According to a calculation of effective masses (r2SCAN on HSE06's structure, without spin-orbit coupling), trigonal Cu2RaGeS4 (space group P3_121) has a holes' distance to the next band at their edge of 0.05 eV.
According to HSE06 with spin-orbit coupling where it matters, averaged at 300 K, over all directions, LuAgSe2 (space group P212121) has a mean hole mass in HSE06 of 0.57 mₑ.